First-principles data

compound	system	method	remark	result
amorphous gallium zinc oxide with an atomic Ga:Zn ratio of 1:5	Zn atom (bonded to 4 O; 3.49 Å from the defect) at an O vacancy with one H 2.6 Å away (charge -1; as H on metal; the missing O was bonded to 1 Ga and 2 Zn; the metals nearest to the vacant site are Zn at 1.4 Å, Zn at 1.5 Å, Zn at 1.8 Å, Ga at 2.5 Å and Zn at 2.9 Å)	r²SCAN	such values missed their lab check; a learned potential made the glass; it may ionize in a larger cell; metals trap two of the electrons, and in HSE06 such forms are almost never as stable as charge +1	⁶⁷Zn quadrupolar coupling constant C_Q -16.9 MHz; electric-field-gradient (EFG) asymmetry η 0.80
amorphous In-Ga-Zn-O (In:Ga:Zn = 1:3:6)	Zn atom (bonded to 4 O at 1.93 to 2.05 Å), defect-free quenched configuration #5	HSE06 on r2SCAN geometries	such values missed their lab check; a learned potential made the glass	⁶⁷Zn quadrupolar coupling constant C_Q -16.8 MHz
amorphous indium zinc oxide with an atomic In:Zn ratio of 2:1	Zn atom (bonded to 4 O; 3.00 Å from the defect) at interstitial H (charge -1; as H on metal; nearest metals In at 1.9 Å, In at 2.0 Å, Zn at 2.5 Å, Zn at 2.8 Å and In at 3.0 Å)	LAK on r2SCAN geometries	such values missed their lab check; a learned potential made the glass; usually not the lowest form at this charge	⁶⁷Zn quadrupolar coupling constant C_Q 32.9 MHz
amorphous indium zinc oxide with an atomic In:Zn ratio of 1:5	Zn atom (bonded to 4 O; 2.04 Å from the defect) at an O vacancy (charge 0; the missing O was bonded to 4 Zn; nearest metals Zn at 1.6 Å, Zn at 1.7 Å, Zn at 1.8 Å, Zn at 2.0 Å and Zn at 3.4 Å)	r²SCAN	such values missed their lab check; a learned potential made the glass	⁶⁷Zn quadrupolar coupling constant C_Q 19.3 MHz; electric-field-gradient (EFG) asymmetry η 0.78